Calculated properties

- (101̄1) grain boundary in ruthenium with oxygen replacing the host atom at the more open site: LDA (CP2K, on a learned potential's structure, grid ry: 600, mesh ang: 28, transmission mesh ang: 130) specific resistance 1.038 fΩ m²
- a Σ19(116) grain boundary in Mo: LDA (CP2K, unrelaxed, basis: double-ζ polarised, mesh ang: 28, reach ang: 12, transmission mesh ang: 220) specific resistance 0.851 fΩ m²
- Σ = 19 (116) copper grain boundary with C inserted into cavity 1 and a second C substituted for the host atom at the expanded site: r2SCAN (our DFT code, on a learned potential's structure, lead ang: 27) specific resistance 0.395 fΩ m²
- 4-fold supercell of the (112̄4) ruthenium grain boundary with carbon occupying interstice 3: LDA (SIESTA, on a learned potential's structure, single-ζ) specific resistance 0.64 fΩ m²
- Σ27(115) CSL boundary in copper with its spacious host-atom site left vacant: r2SCAN (our DFT code, on a learned potential's structure, mesh ang: 28, transmission mesh ang: 130) specific resistance 0.406 fΩ m²
- Σ5(310) Mo grain boundary with S at interstitial sites 1 and 2: LDA (CP2K, on a learned potential's structure, grid ry: 600, mesh ang: 28, transmission mesh ang: 130) specific resistance 1.804 fΩ m²
- (101̄3) ruthenium grain boundary in its second structural form: LDA (CP2K, unrelaxed, basis: double-ζ polarised, grid ry: 600, mesh ang: 28, reach ang: 12, transmission mesh ang: 130) specific resistance 0.512 fΩ m²